Calculated properties

Task: estimate the PBEsol+DMFT result for tetragonal TaCo₂Ni (space group I-4m2).
Answer: largest local d moment surviving at long times in the paramagnet 0.510 μ_B, maximum equal-time d-shell moment 1.494 μ_B and quasiparticle mass renormalization 1.746

Task: estimate the PBEsol+DMFT result for NiAu6Al (space group P4/mmm).
Answer: largest local d moment surviving at long times in the paramagnet 0.406 μ_B, maximum equal-time d-shell moment 0.993 μ_B and quasiparticle mass renormalization 1.684

Task: estimate the PBEsol+DMFT result for orthorhombic TiWPt₂Al₄ (space group Pmm2).
Answer: largest local d moment surviving at long times in the paramagnet 0.158 μ_B, maximum equal-time d-shell moment 1.647 μ_B and quasiparticle mass renormalization 1.066

Task: estimate the PBEsol+DMFT result for FeB-type TiSi (+4.5% shear strain between [001] and [010]).
Answer: largest local d moment surviving at long times in the paramagnet 0.036 μ_B, maximum equal-time d-shell moment 1.639 μ_B and quasiparticle mass renormalization 1.138

Task: estimate the PBEsol+DMFT result for NiTi2S4 (space group C2/m) (at 2 GPa).
Answer: largest local d moment surviving at long times in the paramagnet 0.201 μ_B, maximum equal-time d-shell moment 1.522 μ_B and quasiparticle mass renormalization 1.414

Task: estimate the PBEsol+DMFT result for tetragonal LaFeGa₃ (space group I4mm).
Answer: largest local d moment surviving at long times in the paramagnet 1.864 μ_B, maximum equal-time d-shell moment 2.318 μ_B and quasiparticle mass renormalization 3.123

Q: What does PBEsol+DMFT give for orthorhombic VPd₅ (space group Cmmm)?
A: The largest local d moment surviving at long times in the paramagnet is 1.131 μ_B, the maximum equal-time d-shell moment is 2.183 μ_B and the quasiparticle mass renormalization is 1.703.

Q: What does PBEsol+DMFT give for monoclinic TiMnO₄ (space group P2₁/c) (+1% biaxial strain in the (001) plane)?
A: The largest local d moment surviving at long times in the paramagnet is 2.937 μ_B and the maximum equal-time d-shell moment is 3.142 μ_B.

Q: What does PBEsol+DMFT give for tetragonal Ni₃FeS₄ (space group I-42m)?
A: The largest local d moment surviving at long times in the paramagnet is 0.666 μ_B, the maximum equal-time d-shell moment is 1.969 μ_B and the quasiparticle mass renormalization is 1.536.

Task: estimate the PBEsol+DMFT result for hexagonal Cd₂WMoN₄ (space group P-6m2).
Answer: largest local d moment surviving at long times in the paramagnet 0.000 μ_B, maximum equal-time d-shell moment 1.668 μ_B and quasiparticle mass renormalization 1.024

Q: What does PBEsol+DMFT give for tetragonal CrPd₃ (space group I4/mmm) (at 2.5 GPa)?
A: The largest local d moment surviving at long times in the paramagnet is 4.214 μ_B and the maximum equal-time d-shell moment is 4.322 μ_B.

Q: What does PBEsol+DMFT give for Ca2FeMoO6 (space group P4/mmm)?
A: The largest local d moment surviving at long times in the paramagnet is 4.384 μ_B and the maximum equal-time d-shell moment is 4.457 μ_B.

Q: What does PBEsol+DMFT give for Cs2Li2RhO4 (space group Immm) (+2% biaxial strain in the (001) plane)?
A: The largest local d moment surviving at long times in the paramagnet is 0.751 μ_B and the maximum equal-time d-shell moment is 1.407 μ_B.

Q: What does PBEsol+DMFT give for trigonal YV₂O₆ (space group P-31m)?
A: The largest local d moment surviving at long times in the paramagnet is 0.474 μ_B, the maximum equal-time d-shell moment is 1.482 μ_B and the quasiparticle mass renormalization is 1.813.

Task: estimate the PBEsol+DMFT result for monoclinic Ni₂RhAl₅ (space group P2).
Answer: largest local d moment surviving at long times in the paramagnet 0.053 μ_B, maximum equal-time d-shell moment 1.112 μ_B and quasiparticle mass renormalization 1.125

Task: estimate the PBEsol+DMFT result for Fe2PtPd3Ni2 (space group Pmmm).
Answer: largest local d moment surviving at long times in the paramagnet 2.877 μ_B and maximum equal-time d-shell moment 3.010 μ_B

Q: What does PBEsol+DMFT give for TaTiVSnS8 (space group P2/m)?
A: The largest local d moment surviving at long times in the paramagnet is 1.748 μ_B, the maximum equal-time d-shell moment is 2.291 μ_B and the quasiparticle mass renormalization is 3.141.

Task: estimate the PBEsol+DMFT result for rhombohedral RhCo₄NiGa₂ (space group R-3m).
Answer: largest local d moment surviving at long times in the paramagnet 0.971 μ_B, maximum equal-time d-shell moment 1.621 μ_B and quasiparticle mass renormalization 2.609

Q: What does PBEsol+DMFT give for hexagonal TiTe₂ (space group P6₃mc)?
A: The largest local d moment surviving at long times in the paramagnet is 0.111 μ_B, the maximum equal-time d-shell moment is 1.538 μ_B and the quasiparticle mass renormalization is 1.159.

Task: estimate the PBEsol+DMFT result for triclinic Ge₄RuP₄ (space group P1).
Answer: largest local d moment surviving at long times in the paramagnet 0.052 μ_B and maximum equal-time d-shell moment 1.356 μ_B

Task: estimate the PBEsol+DMFT result for trigonal K₂RuH₆ (space group P-3m1).
Answer: largest local d moment surviving at long times in the paramagnet 0.022 μ_B and maximum equal-time d-shell moment 1.318 μ_B

Task: estimate the PBEsol+DMFT result for tetragonal Co₄Pt₅Cd (space group P4/mmm) (on the lattice of Co4Pt5Zn).
Answer: largest local d moment surviving at long times in the paramagnet 1.165 μ_B, maximum equal-time d-shell moment 1.761 μ_B and quasiparticle mass renormalization 2.539

Q: What does PBEsol+DMFT give for monoclinic MgBeMn₂Te₄ (space group Cm)?
A: The largest local d moment surviving at long times in the paramagnet is 4.752 μ_B and the maximum equal-time d-shell moment is 4.778 μ_B.

Q: What does PBEsol+DMFT give for tetragonal Cs₂MnCl₄ (space group I4/mmm) (remark: not the ground state)?
A: The largest local d moment surviving at long times in the paramagnet is 4.872 μ_B and the maximum equal-time d-shell moment is 4.885 μ_B.

Task: estimate the PBEsol+DMFT result for trigonal CoCu₂Al₃ (space group P-3m1) (on the lattice of PtCu2Al3).
Answer: largest local d moment surviving at long times in the paramagnet 0.145 μ_B, maximum equal-time d-shell moment 1.323 μ_B and quasiparticle mass renormalization 1.217

Q: What does PBEsol+DMFT give for tetragonal GaPdMn₂N (space group P4/mmm) (on the lattice of FePdMn2N)?
A: The largest local d moment surviving at long times in the paramagnet is 2.933 μ_B and the maximum equal-time d-shell moment is 3.221 μ_B.

Task: estimate the PBEsol+DMFT result for hexagonal VSe (space group P6₃/mmc) (+2% biaxial strain in the (0001) plane, other dimensions held) (remark: not the ground state).
Answer: largest local d moment surviving at long times in the paramagnet 2.969 μ_B and maximum equal-time d-shell moment 3.110 μ_B

Q: What does PBEsol+DMFT give for Fe₂AlB₂ MAB phase?
A: The largest local d moment surviving at long times in the paramagnet is 0.672 μ_B, the maximum equal-time d-shell moment is 1.768 μ_B and the quasiparticle mass renormalization is 2.142.

Task: estimate the PBEsol+DMFT result for tetragonal Fe₆GaTl (space group P4/mmm) (+0.75% biaxial strain in the (001) plane).
Answer: largest local d moment surviving at long times in the paramagnet 2.130 μ_B and maximum equal-time d-shell moment 2.492 μ_B

Task: estimate the PBEsol+DMFT result for orthorhombic MnPt₄Cd₃ (space group Pmmm) (on the lattice of MnPt4Zn3).
Answer: largest local d moment surviving at long times in the paramagnet 3.862 μ_B and maximum equal-time d-shell moment 3.965 μ_B

Q: What does PBEsol+DMFT give for hexagonal TiBi (space group P6₃/mmc) (started as NiAs type)?
A: The largest local d moment surviving at long times in the paramagnet is 0.355 μ_B, the maximum equal-time d-shell moment is 1.697 μ_B and the quasiparticle mass renormalization is 1.384.

Task: estimate the PBEsol+DMFT result for cubic Zn₃CuS₄ (space group P-43m) (+3% uniaxial strain along [111]).
Answer: largest local d moment surviving at long times in the paramagnet 0.059 μ_B, maximum equal-time d-shell moment 0.462 μ_B and quasiparticle mass renormalization 1.032